Calculated properties

crystal; space group; system; functional; remark; result
amorphous InGaZnO4 surface with 6.9 OH groups per nm²; -; "band of the twist of SiH2 bonded to two O (mixed with the bend of OH bonded to two Zn; one mode per cell) at the reacting site after the step O-H* + O-SiH2(NEt2)* → (O)2SiH2* + HNEt2 (earlier: SiH2(NEt2)2 binds at O-H and loses NEt2 as HNEt2), 1.2 nm² cell"; r2SCAN+rVV10; "such values missed their lab check in r2SCAN+rVV10; one small patch, and a learned potential made the glass; the product may have lower forms"; "harm. freq. 742 1/cm; harmonic wavenumber ν̃ of the deuterated analogue (D instead of H) 546 1/cm"
OH-terminated α-cristobalite SiO2(101) with 4.9 single Si-OH groups per nm²; -; "band of the rock of CH3 bonded to C (mixed with the C-O stretch of O bonded to Al and C; the 2nd highest in wavenumber of 3 such; one mode per cell) at the reacting site after the step O-SiMe3* + AlMe2(OiPr) → O-AlMe(OiPr)* + SiMe4 (earlier: SiMe3(NMe2) binds at O-H and loses NMe2 as HNMe2), 1.6 nm² cell"; r2SCAN+rVV10; "such values missed their lab check in r2SCAN+rVV10; the product may have lower forms"; harm. freq. 1141 1/cm
amorphous HfO2 surface with 6.7 OH groups per nm²; -; "band of the bend of OH bonded to two Hf (the 5th highest in wavenumber of 7 such; 2 modes per cell) at the reacting site after the step O-HfCl3* + H2O → O-HfCl2(OH)* + HCl (earlier: HfCl4 binds at O-H and loses Cl as HCl), 1.2 nm² cell"; PBEsol; "such values missed their lab check in r2SCAN+rVV10; one small patch, and a learned potential made the glass; the product may have lower forms"; intensity-weighted mean harmonic frequency 717 1/cm
Si(110) covered with hydrogen except at the reacting site; -; band of the umbrella of CH3 bonded to Si (one mode per cell) at the reacting site after the step SiH3CH3(g) → SiH3* + CH3* (at two bonded surface atoms (bare Si and bare Si)), 1.3 nm² cell; r2SCAN+rVV10; the product may have lower forms; "harm. freq. 1249 1/cm; harmonic wavenumber ν̃ of the deuterated analogue (D instead of H) 972 1/cm"
hydroxylated α-Al2O3(0001), with 15.3 bridging OH per nm²; -; "band of the bend of OH bonded to two Al (the 2nd highest in wavenumber of 4 such; one mode per cell) at the reacting site after the step O-SiMe3* + ZnEt2 → O-ZnEt* + SiMe3Et (earlier: SiMe3(NMe2) binds at O-H and loses NMe2 as HNMe2), 1.4 nm² cell"; r2SCAN+rVV10; "such values missed their lab check in r2SCAN+rVV10; the product may have lower forms"; harm. freq. 950 1/cm
β-Si3N4(0001) with 6.0 NH2 and 6.0 NH per nm²; -; band of the antisymmetric N-C stretch of CH3 bonded to N (one mode per cell) at the reacting site after the step N-H* + Mo(NtBu)2(NMe2)2 → N-Mo(NtBu)2(NMe2)* + HNMe2, 1.5 nm² cell; rev-vdW-DF2; "such values missed their lab check in r2SCAN+rVV10; the product may have lower forms"; harm. freq. 1155 1/cm
Ru(0001), with a quarter layer of O in hcp hollows (2×2); -; "band of the antisymmetric Ru-C stretch of CH bonded to two C and Ru (mixed with the skeletal bend at CH bonded to two C and Ru; 2 modes per cell) at the reacting site after the step RuCp2 → Ru(C5H5)* + C5H5*, 1.0 nm² cell"; r2SCAN+rVV10; "such values missed their lab check in r2SCAN+rVV10; the product may have lower forms"; "intensity-weighted mean harmonic frequency 384 1/cm; harmonic wavenumber ν̃ of the deuterated analogue (D instead of H) 362 1/cm"
diamond-cubic Ge; Fd-3m; Mg on Ge's site, at the measured lattice, charge -2, Td symmetry, local vibrational mode: the only one, 3-fold degenerate; r2SCAN; the cell may be too small; "harm. freq. 364 1/cm; ω_harm (64-site cell, 1 k-point) 374 1/cm; harmonic mode frequency ω (defect Mg as ²⁶Mg instead of ²⁴Mg) 354 1/cm"
bare Ir(111); -; band of the C-O stretch of CO bonded to Co and Ir (one mode per cell) at the reacting site after the step CoCp(CO)2 → Co(C5H5)(CO)* + CO*, 1.0 nm² cell; rev-vdW-DF2; "such values missed their lab check in r2SCAN+rVV10; the product may have lower forms"; harm. freq. 1790 1/cm
wurtzite gallium mononitride; P63mc; cadmium-sulfur pair (Cd_Ga–S_N), charge 0, Cs symmetry, local vibrational mode: the highest of 3, in a phonon gap; HSE06 at r2SCAN's lattice; its lab check passed, but had no case like this; harm. freq. 426 1/cm